Computed values

| compound | case | method | remark | result |
|---|---|---|---|---|
| amorphous Cu$_{50}$Ta$_{50}$ with one Cu atom replaced by Ti | averaged over sites | PBEsol on r2SCAN geometries | not checked against measurements; a learned potential made the glass; some hops differ from the host atom's; only 2 sites gave a value; sites were chosen for an easy hop of the host's atom | defect-pair binding energy with a neighbouring V_Cu (positive: attractive, negative: repulsive) 0.43 eV |
| Ag on Cu's site in amorphous Cu50Zr50 | mean over sites | r2SCAN meta-GGA | not checked against measurements; a learned potential made the glass; only 2 sites gave a value; sites were chosen for an easy hop of the host's atom | defect-pair binding energy with a neighbouring V_Cu (positive: attractive, negative: repulsive) 0.07 eV |
| amorphous Cu$_{50}$Ta$_{50}$ with one Cu atom replaced by Au | averaged over sites | RPBE on r2SCAN geometries | not checked against measurements; a learned potential made the glass; only 2 sites gave a value; sites were chosen for an easy hop of the host's atom | defect-pair binding energy with a neighbouring V_Cu (positive: attractive, negative: repulsive) 0.11 eV; migration barrier into a neighboring Cu vacancy 0.44 eV |
| amorphous Cu$_{50}$Ta$_{50}$ with one Cu atom replaced by Ag | averaged over sites | r2SCAN meta-GGA | not checked against measurements; a learned potential made the glass; only 2 sites gave a value; sites were chosen for an easy hop of the host's atom | defect-pair binding energy with a neighbouring V_Cu (positive: attractive, negative: repulsive) 0.11 eV; migration barrier into a neighboring Cu vacancy 0.50 eV |
| Ir on Cu's site in amorphous Cu50Ta50 | mean over sites | PBEsol on r2SCAN geometries | not checked against measurements; a learned potential made the glass; only 2 sites gave a value; sites were chosen for an easy hop of the host's atom | defect-pair binding energy with a neighbouring V_Cu (positive: attractive, negative: repulsive) 0.07 eV; migration barrier into a neighboring Cu vacancy 0.91 eV |
| amorphous Cu$_{50}$Ta$_{50}$ with one Cu atom replaced by Na | averaged over sites | r2SCAN meta-GGA | not checked against measurements; a learned potential made the glass; only 2 sites gave a value; sites were chosen for an easy hop of the host's atom | defect-pair binding energy with a neighbouring V_Cu (positive: attractive, negative: repulsive) 0.43 eV |
| amorphous Cu$_{50}$Ta$_{50}$ with one Cu atom replaced by Mo | averaged over sites | r2SCAN meta-GGA | not checked against measurements; a learned potential made the glass; some hops differ from the host atom's; only 2 sites gave a value; sites were chosen for an easy hop of the host's atom | defect-pair binding energy with a neighbouring V_Cu (positive: attractive, negative: repulsive) 0.33 eV |
| Al on Cu's site in amorphous Cu50Ta50 | mean over sites | PBEsol on r2SCAN geometries | not checked against measurements; a learned potential made the glass; only 2 sites gave a value; sites were chosen for an easy hop of the host's atom | defect-pair binding energy with a neighbouring V_Cu (positive: attractive, negative: repulsive) 0.10 eV; migration barrier into a neighboring Cu vacancy 0.60 eV |